Task: estimate the PBEsol+DMFT result for MoCrO4 (R3m, no. 160) (1/1 SL).
Answer: calculated energy band gap 0.00 eV

Q: What does GGA-PBEsol give for GeC (Cmmm) (remark: doubtful: the gap is so narrow that the bands may be inverted)?
A: The electron band mass is 0.10 m_0.

Q: What does PET-OMAD-S (machine-learned potential) give for ordered Ba0.5Sr0.5CdSb2 (P4mm, no. 99) (1/1 SL)?
A: The average volume per atom is 29.6 Å3/atom.

Q: What does revTPSS give for Al2InNAsP (Pm, no. 6) (1/1 SL)?
A: The average volume per atom is 19.5 Å3/atom.

Task: estimate the HSE result for ordered Ba0.5Sr0.5SnN2 (P222_1, no. 17) (2/2 SL).
Answer: Sr–neighbour distance averaged over the 4 closest atoms 2.613 Å

Task: estimate the r²SCAN result for KGaOTe (Pmm2) (remark: doubtful: the k-mesh, or the interpolation on it, may be too coarse).
Answer: electronic density of states near the Fermi level (within about 0.4 eV) 0.168 states/eV per atom

Q: What does MS-B86bl give for ordered HfRuSi0.5Ge0.5 (P-6m2, no. 187) (2/2 SL)?
A: The electronic density of states near the Fermi level (within about 0.4 eV) is 0.637 states/eV per atom.

Q: What does DFT-LDA give for Rb2MnCl4 (I4/mmm) (remark: not the ground state)?
A: The largest on-site spin moment is 4.284 μB, the magnetocrystalline anisotropy energy E_MCA (positive favors an easy axis) is -0.004 meV/atom, the volumetric magnetocrystalline anisotropy K_mc (positive for easy axis, negative for easy plane) is -0.025 MJ/m³ and the orbital magnetic moment of the most magnetic element is 0.005 μB.
As measured, Rb2MnCl4 (I4/mmm) has an ordered moment of 4.4 μB (tetragonal, for Mn, 4.2 K).